DFT results

Q: What does PET-OMat-S (machine-learned potential) give for cubic Cs₂AgRhCl₆ (space group Fm3̄m, cubic)?
A: The heat of formation is -1.3 eV atom⁻¹.

Q: What does MACE-MPA-0 (machine-learned potential) give for trigonal CsPtO₆I (space group P312, trigonal)?
A: The K_0 is 29 GPa.